Calculated properties

Within transition-state theory on ωB97M-V//r2SCAN+rVV10, the reaction Ge-H* + GaMe3 → Ge-Me* + GaHMe2 (ligand's swap with surface hydrogen) on H-terminated Ge(100)-(2×1) with one H per dimer atom (in-plane supercell area 1.28 nm²) (remark: not checked against measurements) is found to have a log10 k (s⁻¹) for barrier crossing from the adsorbed state, 300 °C of -0.5 and a log10 k (s⁻¹) for barrier crossing from the adsorbed state, 400 °C of 1.3.
Within r2SCAN, a Si dangling bond (Si_3≡Si•) with added Br near the HfO2/Si(001) interface (at a depth of 0.6 Å in Si, measured from interface 1 between its upper (001) face and HfO2) (remark: one site in one model; the site was built around H, so may be tight; a lower structure may be missing; not checked against measurements) is found to have an E(products) − E(reactants) for passivation by atom exchange with molecular Br2, with ε_F at silicon midgap of -1.20 eV and a ΔE_pass (from HBr, 1/2 H2 released, E_F at Si midgap, negative if exothermic) of -0.67 eV.
An I atom occupying a S lattice site in cubic ZnS was studied in DD-RSH-CAM, where its I–Zn nearest-neighbour bond length for charge +1 equals 2.68 Å and its off-center displacement of I (charge state +1) equals 0.01 Å.
A P atom occupying a Si lattice site complexed with the H interstitial in quartz (SiO2) (P3221, no. 154) (total spin moment of 0 μB in the +2 charge state and 1 μB in the +1 charge state) was studied in r2SCAN (remark: it has rearranged away from the named sites; one charge is never the lowest (negative U); the pair isn't bound at some charges; this method missed its lab check), where its charge-state transition level (+/2+) referenced to the VBM equals 2.82 eV and its charge-state transition level (+/2+) under the CBM equals 3.79 eV.
Within r2SCAN, BAs (F-43m) (in shear on (110) along [1-10], other stresses relaxed) is found to have a length of the most stretched B–As bond at 0% shear strain of 2.072 Å, a length of the most stretched B–As bond at 1.4% shear strain of 2.073 Å, a length of the most stretched B–As bond at 3.5% shear strain of 2.073 Å, a length of the most stretched B–As bond at 7% shear strain of 2.076 Å, a length of the most stretched B–As bond at 10.5% shear strain of 2.080 Å and a length of the most stretched B–As bond at 14% shear strain of 2.085 Å.
Ir(100) with adsorbed CF3C(O)CO was studied in optB88-vdW//rev-vdW-DF2 (remark: the same calculation in rev-vdW-DF2 missed its lab check), where its formation energy w.r.t. H2O(g) + CH4(g) + HF(g) + H2(g) equals 5.04 eV.
interstitial Si near the interface of SiO2 on Si(001) (model 3) (a-SiO2, 2.3 Å from interface 1, bonding 2 O + 2 Si (charge +2) / 3 Si (charge -2)) was studied in TASK (remark: one site in one model; one charge is only metastable; includes a wider rearrangement of the stack; the defect moves or rebonds away from this site; its depth differs with its charge; the same calculation in HSE06 missed its lab check), where its +2/+1 CTL with respect to the VBM of Si equals -0.19 eV.
An Au atom occupying an Al lattice site in wurtzite AlN (P63mc, no. 186) (total spin moment of 1 μB in the -1 charge state and 0 μB in the -2 charge state) was studied in HISS (remark: the carrier changes its orbital on the way; from an extrapolated curve; such barriers missed their lab check, and real ones can be far lower), where its classical hole trapping barrier from configuration-coordinate potential energy curves, defect charge -2 before capture equals 1.79 eV.
Within rev-vdW-DF2, an ordered monolayer of the phosphonic acid C11H26NO3P (R-PO(OH)2 → RPO3H* + H*, R = 11-aminoundecyl, H* on a surface anion) on bare GaN(10-10) (2.43 molecules per nm², 2 per cell) (remark: this kind of calculation missed its lab check; protons moved, so the layer isn't quite the equation's product) is found to have a monolayer thickness (top atom of the uncoated surface to top atom of the molecules, excluding H) of 9.4 Å.
a free-standing (112) film of 8 cation layers cut from tetragonal (P42/nmc) HfO2 (indexed on a 3.6 × 3.6 × 5.2 Å cell, with 1 HCl taken up on each face per 36 Å² cell) was studied in r2SCAN on r2SCAN+rVV10 geometries (remark: not checked against measurements; the bare film is only metastable; it may have no barrier to the lower form; only metastable), where its integral adsorption energy per HCl, starting from the uncovered film (negative for exothermic uptake) equals -2.866 eV.
chlorine adatom on Si-terminated TaSi2(10-12) bearing 5.9 preadsorbed Si atoms per square nanometre (slab cell with a surface area of 1.53 nm²) was studied in rev-vdW-DF2 (remark: this method missed its lab check on clean surfaces; the search may have missed a lower arrangement of the layer), where its adsorption energy ΔE_ads (exothermic negative) equals -3.43 eV and its ΔΔE_ads vs. clean surface (positive = weaker binding) equals 0.19 eV.
the gas-phase protolysis of the hafnium complex Hf(N(CH3)2)4 by HI to give Hf(N(CH3)2)3I + HN(CH3)2 was studied in PBE0-D3(BJ)//ωB97X-D3(BJ) (remark: the same calculation in ωB97M-V missed its lab check on transition metals' reaction enthalpies), where its reaction enthalpy ΔH_r (298 K) equals -114.9 kJ/mol.
Within r2SCAN, interstitial He at the C core of the Frank partial of vacancy type in SiC (P63mc) (4H polytype, Burgers vector 1/4[0001], line along ⟨11-20⟩, fault plane (0001), lowest core structure found, one defect per 12.3 Å of line) (remark: this method missed its lab check in Si; the clean core has a lower form, which was corrected for; the core shifts or is rebuilt, so it depends on the defects' spacing) is found to have an E_b to the dislocation (E_b > 0 attractive), E_F − E_VBM = 0.57 eV of 0.82 eV and an E_b to the dislocation (E_b > 0 attractive), E_F − E_VBM = 1.74 eV of 0.64 eV.
Within rev-vdW-DF2, Ru(acac)2(CO)2(ads) → Ru(CH3C(O)CHC(CH2)O)(acac)(CO)2(ads) + H(ads) on Al-precovered Ru(0001) (13.2 Al/nm²) (1.59 nm² cell, acac: acetylacetonate) (remark: this method missed its lab check on clean surfaces' barriers; the surface itself rearranges; the search may have missed a lower arrangement of the layer) is found to have an activation energy from the adsorbed reactant of 1.46 eV.
The reaction 1/2 H2(g) → H(surface) on initially bare Co(0001), after adsorbing 14.3 H per nm² (0.63 nm² cell) was studied in RPBE//r2SCAN+rVV10 (remark: r2SCAN+rVV10 missed its lab check), where its mean ΔE_rxn from zero up to this coverage equals -0.33 eV and its incremental reaction energy, averaged from 9.5 per nm² up to this coverage equals -0.19 eV.
Si on the Hf site complexed with a vacant O site in zircon-type HfSiO4 (charge -2, C1 symmetry, atom: the defect's Si, with 3 O as neighbours) was studied in r2SCAN, where its highest local vibrational mode (LVM) frequency with only this atom allowed to move equals 334 cm⁻¹, its Einstein wavenumber along the intermediate principal axis (all other atoms fixed) equals 304 cm⁻¹ and its Einstein-oscillator wavenumber ν̃_E for one atom vibrating along its axis of smallest force constant in an otherwise rigid lattice equals 284 cm⁻¹.
Within r2SCAN on PBEsol geometries, Fe on Nb's site at the 1/2⟨111⟩ edge dislocation in Nb (Im-3m) (Burgers vector 1/2⟨111⟩, line along ⟨112⟩, glide plane (110), one defect per 8.0 Å of line) (remark: this method missed its lab check in other metals) is found to have a defect–dislocation binding energy, positive for attraction of 0.54 eV.
Within HSE06 on r2SCAN geometries, an O atom (bonded to 2 Ga and 1 Zn at 1.80 to 2.01 Å) in amorphous oxide of Ga and Zn in the atomic ratio 2:1 (quenched structure 6, no defects) (remark: such values missed their lab check; a learned potential made the glass) is found to have a ¹⁷O C_Q of 6.06 MHz.
the reaction SiH2I2* → SiH2I* + I* on Si-terminated CoSi2(111) precovered with 1.3 iPr-amd per nm² (1.49 nm² cell, iPr-amd: N,N'-diisopropylacetamidinate) was studied in rev-vdW-DF2 (remark: this method missed its lab check on clean surfaces' barriers), where its activation energy from the adsorbed reactant equals 0.34 eV, its activation energy of the reverse reaction from the separately adsorbed products equals 1.69 eV and its transition-state level on the energy profile, with the gas-phase reactant as zero equals -0.20 eV.
The etch step CCl4(g) → CCl3 (near the surface, with no covalent bond to it) + Cl (on 1 Sn), where the CCl3 is held as a cation (CCl4 breaking its C-Cl bond) on pristine (110) facet of rutile-phase SnO2 (A_cell = 1.29 nm²) was studied in HSE06-D3(BJ)//r2SCAN+rVV10 (remark: not checked against measurements; sensitive to the slab's thickness), where its ΔE‡ relative to the adsorbed reactants equals 0.56 eV, its relative TS energy (separated reactants = 0) equals -0.37 eV and its overall reaction barrier, taken as the greatest climb from any state to one after it equals 0.56 eV.
Within harmonic transition-state theory on RPBE//rev-vdW-DF2, the reaction step from Al(CH3)3F* and WF5* to Al(CH3)2F* and W(CH3)F5* on the W(110) facet (remark: a bond is so stretched that an adsorbate may be little more than its pieces; a lower path, on which other bonds change too, may exist; the path's real top is probably higher; only an estimate, as no saddle converged; further bonds break past the saddle) is found to have a log10 of the backward rate constant in site⁻¹ s⁻¹ at 300 °C and unit coverages of 7.6.
Within r2SCAN, an In atom (with a share of the trapped electrons; neighbours O at 2.13, 2.17, 2.31 and 2.51 Å; nearest metal In at 2.84 Å; 1.59 Å from the defect) at an O vacancy holding one H (charge -1; as H on metal; the missing O was bonded to 2 In and 2 Zn; nearest metals In at 1.6 Å, In at 2.0 Å, Zn at 2.1 Å, Zn at 3.2 Å and Zn at 3.5 Å) in amorphous mixed oxide of indium, gallium and zinc in the atomic proportions 5:1:3 (remark: a learned potential made the glass; metals trap two of the electrons, and in HSE06 such forms are almost never as stable as charge +1) is found to have a s-electron gain inside the atomic sphere vs. the same atom with no defect of 0.12.
Within DD-RSH-CAM, the K interstitial in wurtzite InN (P63mc, no. 186) (remark: a lower state may be missing; this method missed its lab check) is found to have a maximum stable charge state of 1 e and a lowest stable defect charge state of 0.00 e.
an extra Ir atom in amorphous TiB2 (relaxed from the largest voids, mean over sites) was studied in r2SCAN (remark: this method missed its lab check; a learned potential made the glass; the glass settled further at some sites; an estimate, as the glass settled further at some sites; some hops end in hardly any well; single hops understate the barrier to diffusion), where its saddle-point solution energy of the lowest-barrier hop vs. bulk Ir equals 1.03 eV.